Within DFT-r2SCAN, the Mo/S/Mo sandwich with bcc (110) leads and an S coverage of 7.1 atoms/nm² (lower layer first, close-packed rows parallel) (remark: an idealized interface) is found to have a Q_Bader/A of the S of -7.3 e/nm².
Within DFT-r2SCAN, the fcc Ir(111)/S/fcc Ir(111) junction with 3.5 S atoms per nm² (layers listed bottom-up, with close-packed rows aligned and the two leads in twin orientation) (remark: an idealized interface) is found to have a Q_Bader/A of the S of -0.8 e/nm².